According to ωB97M-V//ωB97X-D3(BJ), the gas-phase dissociative electron attachment e⁻ + TeCl(SMe) → Te(SMe)⁻ + Cl (remark: not checked against measurements) has a thermochemical threshold energy at 0 K of 0.68 eV.

According to r2SCAN-D4//ωB97X-D3(BJ), the association complex formed by WOF₄ and AlCl₃ in the gas phase before they exchange ligands to yield WOClF₃ and AlCl₂F (singlet state) (remark: not checked against measurements) has an enthalpy at 298 K relative to the separated reactants of -83.6 kJ/mol.